Simulation summary

Ga6P3SbAs2 (C2, #5) | PET-OMAD-S (machine-learned potential) | bulk modulus B: 68 GPa
RbLi2Au3 (P-3m1, #164) | PET-MAD-S 1.6 (machine-learned potential) | bulk modulus B: 30 GPa
Sn5S7Se3 (Cm) | PET-OMAD-S+D3(BJ) (machine-learned potential) | bulk modulus B: 43 GPa
SnSi4C5 (R3m, #160) | MACE-MPA-0+D3(BJ) (machine-learned potential) | bulk modulus B: 205 GPa
CoCu (P-3m1, #164) | PBE | bulk modulus B: 177 GPa
NaScPd2 (P4/mmm) | PBE | bulk modulus B: 50 GPa
MnCoSn2O6 (R3) | SevenNet-l3i5 (machine-learned potential) (remark: not the ground state) | bulk modulus B: 142 GPa
La2HfZrO7 (Imma) | PBE | bulk modulus B: 159 GPa
Al5InAs5P (Cm, #8) | MACE-MPA-0+D3(BJ) (machine-learned potential) | bulk modulus B: 87 GPa
Sn2ZrTiO6 (R3m, #160) | revPBE+U | bulk modulus B: 92 GPa
Mg4InSb (R-3m, #166) | MACE-MPA-0 (machine-learned potential) | bulk modulus B: 39 GPa
SnGe2O6 (C2) | PBE | bulk modulus B: 30 GPa